DFT results

tetragonal CuBe₂GaTe₄ (No. 82), (100) slab | r2SCAN | surface energy: 0.72 J/m2